DFT results

At the AM05 level, NbO (Pm-3m) shows a Poisson's ratio ν_H in the Hill approximation of 0.248, a longitudinal sound velocity v_l (polycrystalline) of 8.059 km s⁻¹, a transverse acoustic velocity v_T in polycrystalline form of 4.667 km s⁻¹ and a θ_D^el of 668.3 K. Experiment gives it a Debye temperature of 657 K (ordered defect NaCl, calorimetric, extrapolated to 0 K).